Compound; Symmetry; Case; Theory; Remark; Result
SrZnF5; C2/c; -; MS-PBEl; -; DOS within ~0.4 eV of EF 0.557 states/eV per atom
SnPbGe₂Si₈; P1; (010) in-plane biaxial strain of +1.2%; PET-OMat-S (machine-learned potential); -; average volume per atom 23.8 Å3/atom
TiZrW2N4; Amm2; -; AM05; -; DOS within ~0.2 eV of EF 0.186 states/eV per atom
BCl₃; P6₃/m; at 3 GPa; vdW-DF3-opt2; without LO-TO splitting; highest Γ-point phonon frequency 910 cm^-1
Pb₂STe; R3̄m; -; r2SCAN meta-GGA; -; calculated band gap Eg 0.82 eV
VNiIrPt; Pmmm; -; MACE-MPA-0 (machine-learned potential); -; "polycrystalline shear modulus in the Voigt-Reuss-Hill approximation 147.3 GPa; Young's modulus (Voigt–Reuss–Hill average) 373.9 GPa; Poisson's ratio (Voigt–Reuss–Hill average) 0.269; speed of sound (longitudinal, polycrystalline) 5.530 km s⁻¹; transverse acoustic velocity vT in polycrystalline form 3.109 km s⁻¹; elastic-constant Debye temperature TD 432.1 K"
Pt4Si3Ge; Pm; -3% uniaxial strain along [001]; TASK; -; DOS within ~0.2 eV of EF 0.212 states/eV per atom
A15 Mo₃Sn; Pm3̄n; -; GGA-PBEsol; -; E_f 0.01 eV atom⁻¹